Calculated properties

crystal & system & theory & remark & result \\
\hline
hcp Ru (10-11)[1-210] symmetric tilt grain boundary containing Sb & one solute per 0.66 nm² of boundary area & r2SCAN & not checked against measurements & ΔE_seg,FS from substitutional bulk Ru, solute in as-cleaved position, negative if bound -3.00 eV \\
Mn-doped coincidence interface between Ru(0001) and Ti(0001) & Γ = 1/1.01 atoms/nm², 16:13 interface supercell, twisted by 13.9°, Ti lattice strained 2.2% and 2.2% & r2SCAN & not checked against measurements; an idealized interface, with no sites tried inside the Ti; the conductor would break within itself first & ΔE_seg^s, bulk Ru substitutional site → Ru fracture surface (negative if segregation is favored) -0.72 eV \\
Sn at the Ru(0001)/TiN(111) coincidence interface with N-terminated TiN & areal solute density 1/1.01 nm⁻², commensurate 16:13 surface cells, θ = 13.9°, ε(TiN) = 0.3%, 0.3% & r2SCAN & not checked against measurements; an idealized interface, with no sites tried inside the TiN & free-surface segregation energy of a substitutional solute in bulk ruthenium, segregated to the TiN fracture surface (negative if bound) -2.48 eV \\
Nb at the coincidence-site interface formed by Ru(0001) and WC-structure TaN(0001) with Ta termination & areal solute density 1/1.01 nm⁻², commensurate 16:13 surface cells, θ = 13.9°, ε(TaN) = 2.2%, 2.2% & r2SCAN & not checked against measurements; an idealized interface, with no sites tried inside the TaN; the host has moments that may be an artifact; the conductor would break within itself first & free-surface segregation energy of a substitutional solute in bulk ruthenium, segregated to the TaN fracture surface (negative if bound) 0.93 eV \\